crystal; case; method; remark; ΔE_seg,FS from substitutional bulk Ir, minimum-energy site on either fracture surface, negative if bound [eV]
O-doped Ir Σ5 (310)[001] symmetric tilt grain boundary (fcc); 1 solute atom per 0.94 nm²; DFT-r2SCAN; not checked against measurements; -4.26